Calculated properties

| Compound | Symmetry | Functional | Calculated smallest direct band-gap energy Eg,dir [eV] |
|---|---|---|---|
| La2CoPtO6 | P21/c | r2SCAN+U | 2.26 |
| monoclinic MnRb₂O₃ | #15 | r2SCAN+U | 2.71 |
| trigonal CrLaTeO₆ | #163 | HSE06 hybrid DFT | 4.59 |
| trigonal Mg₄O₅H₂ | #164 | vdW-DF3-opt2 | 4.30 |